Computed values

HSE run on PuOI [#129] finished: largest on-site spin moment = 4.336 μ_B
HSE run on TiGaF6 [R-3] finished: largest on-site spin moment = 0.911 μ_B